gas-phase dissociative ionization e⁻ + SiMe(CF3) → SiMe + CF3⁺ + 2 e⁻ by PBE0-D3(BJ)//ωB97X-D3(BJ) (remark: not checked against measurements) => thermochemical threshold energy at 0 K 12.02 eV
gas-phase reaction e + SnCl(OH)2 → Sn(OH)2 + Cl⁺ + 2e by CCSD(T)//ωB97X-D3(BJ) (remark: not checked against measurements) => thermochemical threshold energy at 0 K 14.64 eV
gas-phase dissociative ionization e⁻ + MgCl(NHMe) → Mg(NHMe)⁺ + Cl + 2 e⁻ by r²SCAN-D4//ωB97X-D3(BJ) (remark: not checked against measurements) => thermochemical threshold energy at 0 K 11.88 eV
gas-phase electron-impact ion-pair formation HSCH2CH2SH + e⁻ → CH2SH⁺ + CH2SH⁻ + e⁻, parent molecule: 1,2-ethanedithiol by r²SCAN-D4//ωB97X-D3(BJ) (remark: not checked against measurements) => thermochemical threshold energy at 0 K 10.22 eV
gas-phase dissociative electron attachment e⁻ + InMe(nBu) → In(nBu)⁻ + CH3 by r²SCAN-D4//ωB97X-D3(BJ) (remark: not checked against measurements) => thermochemical threshold energy at 0 K 0.74 eV
gas-phase ion-pair formation e⁻ + RuEt(CO) → Ru(CO)⁻ + C2H5⁺ + e⁻ by CCSD(T)//ωB97X-D3(BJ) (remark: not checked against measurements; spin-contaminated) => thermochemical threshold energy at 0 K 9.33 eV
gas-phase ion-pair formation e⁻ + GeH2(vinyl) → GeH(vinyl)⁺ (rearranged) + H⁻ + e⁻ by CCSD(T)//ωB97X-D3(BJ) (remark: not checked against measurements) => thermochemical threshold energy at 0 K 9.06 eV
gas-phase DEA reaction SiF2(NH3) + e⁻ → SiF(NH3) + F⁻ by ωB97M-V//ωB97X-D3(BJ) (remark: not checked against measurements) => thermochemical threshold energy at 0 K 3.21 eV
the gas-phase dissociative ionization e⁻ + SiH2(OH)2 → SiH2(OH)⁺ + OH + 2 e⁻ by B2GP-PLYP-D3(BJ)//ωB97X-D3(BJ) (remark: not checked against measurements) => thermochemical threshold energy at 0 K 12.79 eV
the gas-phase dissociative electron attachment e⁻ + CoF(CO)3 → Co(CO)3⁻ + F by PBE0-D3(BJ)//ωB97X-D3(BJ) (remark: not checked against measurements; the double hybrid and the other functionals disagree; a ground state's spin is unsure) => thermochemical threshold energy at 0 K 2.58 eV
the gas-phase dissociative electron attachment e⁻ + MnCl(CO) → Mn(CO) + Cl⁻ by ωB97M-V//ωB97X-D3(BJ) (remark: not checked against measurements; a ligand is only loosely held, with no true bond) => thermochemical threshold energy at 0 K 0.34 eV
dipolar dissociation (DD) channel e⁻ + TaCl3(NH2) → Cl⁻ + [TaCl2(NH2)]⁺ + e⁻ (gas phase) by CCSD(T)//ωB97X-D3(BJ) (remark: not checked against measurements) => thermochemical threshold energy at 0 K 7.79 eV
gas-phase DEA reaction SiFCl2I + e⁻ → SiFCl2 + I⁻ by CCSD(T)//ωB97X-D3(BJ) (remark: not checked against measurements) => thermochemical threshold energy at 0 K 0.23 eV
the gas-phase ion-pair formation e⁻ + BH(NH2)2 → B(NH2)2⁺ + H⁻ + e⁻ by r²SCAN-D4//ωB97X-D3(BJ) (remark: not checked against measurements) => thermochemical threshold energy at 0 K 9.60 eV
electron ionization of gaseous SiH3(OH) with neutral loss of SiH3 to leave OH⁺ and 2 free electrons by r²SCAN-D4//ωB97X-D3(BJ) (remark: not checked against measurements) => thermochemical threshold energy at 0 K 17.98 eV
dipolar dissociation (DD) channel e⁻ + CF3CH2CHF2 → F⁻ + [CHF2CH2CF2]⁺ + e⁻ (gas phase), parent molecule: 1,1,1,3,3-pentafluoropropane by ωB97M-V//ωB97X-D3(BJ) (remark: not checked against measurements) => thermochemical threshold energy at 0 K 9.97 eV
electron ionization of gaseous NiPr with neutral loss of CH3CHN to leave CH3⁺ and 2 free electrons, parent molecule: isopropylnitrene by B2GP-PLYP-D3(BJ)//ωB97X-D3(BJ) (remark: not checked against measurements) => thermochemical threshold energy at 0 K 10.58 eV
gas-phase dissociative electron attachment e⁻ + Mo(EtCp)2 → Mo(EtCp) + EtCp⁻ by PBE0-D3(BJ)//ωB97X-D3(BJ) (remark: not checked against measurements) => thermochemical threshold energy at 0 K 3.78 eV
CBr⁺ + I + 2e⁻ channel in electron ionization of gaseous CBrI by r²SCAN-D4//ωB97X-D3(BJ) => thermochemical threshold energy at 0 K 11.03 eV
the gas-phase dissociative ionization e⁻ + CrO(OH) → Cr(OH)⁺ + O + 2 e⁻ by PBE0-D3(BJ)//ωB97X-D3(BJ) (remark: not checked against measurements) => thermochemical threshold energy at 0 K 12.70 eV
the gas-phase dissociative electron attachment e⁻ + HfF2Cl → HfFCl⁻ + F by ωB97M-V//ωB97X-D3(BJ) (remark: not checked against measurements) => thermochemical threshold energy at 0 K 5.57 eV
gas-phase dissociative ionization e⁻ + InCl(OtBu) → InCl + OtBu⁺ (rearranged) + 2 e⁻ by PBE0-D3(BJ)//ωB97X-D3(BJ) (remark: not checked against measurements) => thermochemical threshold energy at 0 K 7.03 eV
the gas-phase ion-pair formation e⁻ + GeCl3(OSiMe3) → GeCl3⁻ + OSiMe3⁺ (rearranged) + e⁻ by r²SCAN-D4//ωB97X-D3(BJ) (remark: not checked against measurements) => thermochemical threshold energy at 0 K 6.57 eV
gas-phase EI fragmentation Ge2H6 + e⁻ → [GeH3]⁺ + GeH3 + 2e⁻ by PBE0-D3(BJ)//ωB97X-D3(BJ) (remark: not checked against measurements) => thermochemical threshold energy at 0 K 10.94 eV
the gas-phase dissociative ionization e⁻ + WClBr2 → WBr2 + Cl⁺ + 2 e⁻ by CCSD(T)//ωB97X-D3(BJ) (remark: not checked against measurements) => thermochemical threshold energy at 0 K 17.26 eV
electron attachment to an isolated GeCl3(NCO) molecule with dissociation into neutral GeCl3 and the NCO⁻ anion by B2GP-PLYP-D3(BJ)//ωB97X-D3(BJ) (remark: not checked against measurements) => thermochemical threshold energy at 0 K 0.44 eV
electron attachment to an isolated Si(SiH3)3 molecule with dissociation into neutral Si(SiH3)2 and the SiH3⁻ anion by B2GP-PLYP-D3(BJ)//ωB97X-D3(BJ) (remark: not checked against measurements) => thermochemical threshold energy at 0 K 1.47 eV
gas-phase reaction e + TaCl5(PH3) → TaCl4(PH3) + Cl⁺ + 2e by PBE0-D3(BJ)//ωB97X-D3(BJ) (remark: not checked against measurements) => thermochemical threshold energy at 0 K 16.62 eV
the gas-phase ion-pair formation e⁻ + Sc(SiH3)3 → Sc(SiH3)2⁺ (rearranged) + SiH3⁻ + e⁻ by r²SCAN-D4//ωB97X-D3(BJ) (remark: not checked against measurements) => thermochemical threshold energy at 0 K 6.68 eV
gas-phase dissociative electron attachment e⁻ + GaMe2Et → GaMeEt⁻ + CH3 by B2GP-PLYP-D3(BJ)//ωB97X-D3(BJ) (remark: not checked against measurements) => thermochemical threshold energy at 0 K 2.19 eV
gas-phase dissociative electron attachment e⁻ + tBuCl → tBu + Cl⁻, parent molecule: tert-butyl chloride by r²SCAN-D4//ωB97X-D3(BJ) (remark: not checked against measurements) => thermochemical threshold energy at 0 K -0.19 eV
gas-phase ion-pair formation e⁻ + tBuF → CH3CFCH3⁺ + CH3⁻ + e⁻, parent molecule: tert-butyl fluoride by CCSD(T)//ωB97X-D3(BJ) (remark: not checked against measurements) => thermochemical threshold energy at 0 K 10.94 eV